Compound & Space group & Theory & Width of the hyperbolic frequency range [eV] & Average imaginary part of the interband relative permittivity (800–2500 nm) \\
\hline
Ag5Br4Cl2 & C2/m & r2SCAN+rVV10 & 0.01 & 2.8 \\
rhombohedral Ag2Ga3Al6 & R-3m, rhombohedral & DFT (r2SCAN) & 0.00 & 102 \\
Ti2NbNi & P4/mmm & DFT (r2SCAN) & 0.00 & 55 \\
Au6ZnBi & P4/mmm & DFT (r2SCAN) & 0.00 & 53 \\
orthorhombic SrIn6Sn & Cmmm, orthorhombic & DFT (r2SCAN) & 0.00 & 80 \\
orthorhombic YGa4 & Imma, orthorhombic & DFT (r2SCAN) & 0.00 & 68 \\
orthorhombic La2GeSi3 & Pmm2, orthorhombic & DFT (r2SCAN) & 0.00 & 39 \\
trigonal Mg3Pd4Al2 & P-3m1, trigonal & DFT (r2SCAN) & 0.00 & 15 \\
orthorhombic Y2Cu5Zn5 & Pmmm, orthorhombic & DFT (r2SCAN) & 0.00 & 43 \\
tetragonal Er2Ni2Sn & P4/mbm, tetragonal & DFT (r2SCAN) & 0.00 & 38 \\
Rh4Pd5Si4 & I4/m & DFT (r2SCAN) & 0.00 & 45 \\
rhombohedral Li3Pt2Ge2 & R-3m, rhombohedral & DFT (r2SCAN) & 0.00 & 15 \\
tetragonal Mn6Sn2CN & P4/mmm, tetragonal & DFT (r2SCAN) & 0.00 & 33 \\
tetragonal SrNiAs & I4_1md, tetragonal & DFT (r2SCAN) & 0.00 & 14 \\
rhombohedral ZrAgB & R3m, rhombohedral & DFT (r2SCAN) & 0.00 & 53 \\
orthorhombic Sc2Ge5 & Pmmn, orthorhombic & DFT (r2SCAN) & 0.00 & 49 \\
tetragonal SrZn2Ge2 & I4/mmm, tetragonal & DFT (r2SCAN) & 0.00 & 20 \\
orthorhombic Sr3In9Al2 & Immm, orthorhombic & DFT (r2SCAN) & 0.00 & 43 \\
tetragonal Dy2InGe2 & P4/mbm, tetragonal & DFT (r2SCAN) & 0.00 & 28 \\
orthorhombic BaPdPtGa5 & Imm2, orthorhombic & DFT (r2SCAN) & 0.00 & 41 \\
BaYS2 & R-3m & r2SCAN+rVV10 & 0.00 & 2.1 \\
tetragonal La2IrPdZn & P4/nmm, tetragonal & DFT (r2SCAN) & 0.00 & 31 \\
orthorhombic SrPtAl3 & Pnma, orthorhombic & DFT (r2SCAN) & 0.00 & 33 \\
tetragonal YNi2Ge3 & I4/mmm, tetragonal & DFT (r2SCAN) & 0.00 & 33 \\
Ba4Ag3Sn & Pmm2 & DFT (r2SCAN) & 0.00 & 25 \\
tetragonal PrNi2Bi2 & P4/nmm, tetragonal & DFT (r2SCAN) & 0.00 & 34 \\
orthorhombic TbNiC2 & Amm2, orthorhombic & DFT (r2SCAN) & 0.58 & 6.2 \\
tetragonal ZrNb2Mn3 & P4/mmm, tetragonal & DFT (r2SCAN) & 0.00 & 39 \\
tetragonal Rh5Zn4Ge & P4/mmm, tetragonal & DFT (r2SCAN) & 0.00 & 27 \\
TlCu4S3 & P4/mmm & DFT (r2SCAN) & 0.27 & 3.0 \\
tetragonal Cu2MgSbS4 & I-42m, tetragonal & DFT (r2SCAN) & 0.09 & 4.2 \\
rhombohedral Mg2InAl & R-3m, rhombohedral & DFT (r2SCAN) & 0.00 & 39 \\